First-principles data

Within r2SCAN, Re_Si in tetragonal FeSi₂ (1 in 16) is found to have a mean density of states in a window of roughly ±0.4 eV centred on EF of 0.401 states/eV per atom.

Within r2SCAN, Pb_Mo in cubic MoNi₅ (space group No. 216) (1 in 4) is found to have a mean density of states in a window of roughly ±0.4 eV centred on EF of 1.059 states/eV per atom.

A neutral Ba interstitial in NaBa2Ta3O9 (space group P-3m1) (30-atom cell) was studied in TASK, where its mean density of states in a window of roughly ±0.4 eV centred on EF equals 0.201 states/eV per atom.

Within OFR2, orthorhombic Zr₈Ni₃Au (space group No. 21) is found to have a mean density of states in a window of roughly ±0.4 eV centred on EF of 1.200 states/eV per atom.

Within PBEsol, Si_Ir in hexagonal MoIr₃ (space group No. 194) (1 in 18) is found to have a mean density of states in a window of roughly ±0.4 eV centred on EF of 0.672 states/eV per atom.

Ta_Sc (next to 4 In and 8 Sc) in tetragonal Sc₆InGa (space group No. 123) (1 in 24) was studied in HSE06, where its mean density of states in a window of roughly ±0.4 eV centred on EF equals 1.056 states/eV per atom.

tetragonal LiRaAgAs₂ (space group No. 119) was studied in TPSS (remark: doubtful: the average over energy may be far from the value at the Fermi level itself, and can even change the other way), where its mean density of states in a window of roughly ±0.4 eV centred on EF equals 0.238 states/eV per atom.

orthorhombic ThNpO₂Se₂ (space group No. 74) was studied in TASK (remark: doubtful), where its mean density of states in a window of roughly ±0.4 eV centred on EF equals 0.289 states/eV per atom and its spin polarisation in the vicinity of the Fermi level equals 96.70 %.

Within PBEsol, neutral V_Al in monoclinic Ga₂AlNAs₂ (space group No. 8) (36-atom cell) is found to have a mean density of states in a window of roughly ±0.4 eV centred on EF of 0.212 states/eV per atom.

Within PBEsol, neutral V_Sr in tetragonal SrPd₃Si (space group No. 129) (40-atom cell) is found to have a mean density of states in a window of roughly ±0.4 eV centred on EF of 0.407 states/eV per atom.

orthorhombic TaWN₂ (space group No. 36) was studied in TM, where its mean density of states in a window of roughly ±0.4 eV centred on EF equals 0.408 states/eV per atom.

tetragonal Pd₁₂In₃Sn (space group No. 123) was studied in AM05, where its mean density of states in a window of roughly ±0.4 eV centred on EF equals 0.737 states/eV per atom.

Nb2TiSnS4Se4 (space group C2/m) was studied in r2SCAN+rVV10, where its mean density of states in a window of roughly ±0.4 eV centred on EF equals 0.365 states/eV per atom and its mixing enthalpy with respect to P3̄m1 NbSnS₂Se₂ and P3̄m1 NbTiS₂Se₂ equals 24.26 meV/atom.

cubic V₁₅Ru (space group No. 221) was studied in HSE06, where its mean density of states in a window of roughly ±0.4 eV centred on EF equals 1.167 states/eV per atom.

Within r2SCAN, Sn_Ti in tetragonal ScTiO (space group No. 129) (1 in 8) is found to have a mean density of states in a window of roughly ±0.4 eV centred on EF of 0.621 states/eV per atom.

Within PBEsol, monoclinic FeB₂O₄ (space group No. 15) (remark: not the ground state) is found to have a mean density of states in a window of roughly ±0.4 eV centred on EF of 0.128 states/eV per atom, a spin polarisation in the vicinity of the Fermi level of -97.59 % and a largest on-site spin moment of 3.509 μB.